First-principles data

WC-type MoN (space group P-6m2), +2.4% biaxial strain in the (0001) plane
functional: LDA
remark: without LO-TO splitting
highest zone-center phonon frequency: 506 cm-1

InB2P3 (space group Fmm2)
functional: rVV10
volume: 19.8 Å³/atom